| Crystal | Space group | Case | Theory | Lowest ω_opt(Γ) (< 0 if imaginary) [cm⁻¹] |
|---|---|---|---|---|
| HfMoN2 | P-6m2, No. 187 | - | DFT-r2SCAN | 85.19 |
| Rb2ZnSeSO6 | R-3m, No. 166 | - | SevenNet-0 (machine-learned potential) | 38.68 |
| CuPt-ordered Ga0.5Al0.5As | - | - | GFN1-xTB (tight binding) | 44.02 |
| HfTiVN3 | P3m1 | - | PET-OMat-S (machine-learned potential) | 121.2 |
| R8 silicon | R-3, No. 148 | ε_biax = +1% in the (0001) plane | DFT-r2SCAN | 155.9 |
| BaGaSnH | P3m1, No. 156 | - | MACE-MPA-0 (machine-learned potential) | 86.72 |
| WC | Fm-3m | -1.5% biaxial strain in the (110) plane, other dimensions held | DFT-PBEsol | 449.5 |
| La2YLuO6 | Pm | - | SevenNet-l3i5 (machine-learned potential) | 71.84 |
| GeCSi10 | Cm, No. 8 | [010]–[001] shear strain: +3.38% | DFT-PBE | 104.7 |
| 2H-CuInO2 | P63/mmc | +1.2% shear strain between [11-20] and [0001] | DFT-r2SCAN | 37.45 |
| AgCu2Sn | F-43m, No. 216 | - | SevenNet-0 (machine-learned potential) | 87.16 |
| Pd3Al | Pm-3m, No. 221 | lattice fixed to that of Ni3Al | vdW-DF | 194.5 |
| AlB2-type molybdenum diboride | - | [0001]–[11-20] shear strain: +1.5% | MACE-MPA-0 (machine-learned potential) | 316.5 |
| HfSiC2 | P3m1, No. 156 | - | DFT-r2SCAN | 37.94 |
| Al3InAs4 | P-43m | +1% uniaxial strain along [110], other dimensions held | DFT-PBE | 69.34 |
| Co4Al3Fe | P4/mmm, No. 123 | - | MACE-MPA-0 (machine-learned potential) | 166.2 |